Simulation summary

With DFT-PBEsol, we obtain for in-plane diffusion of the B interstitial within the (110) twin boundary in MnP-type NiSi (remark: not checked against measurements; the defect's lowest form includes an antisite, and might come apart; some host atoms leave their sites in the lowest form) an energy change on moving the defect from bulk NiSi to the boundary (negative if energetically favourable) of -0.37 eV.